First-principles data

* Ir3CoCu2Al6 (space group Pmm2), Pd substituting for Cu (14-fold site), 1 in 8: MACE-MPA-0 (machine-learned potential) substitutional energy -1.20 eV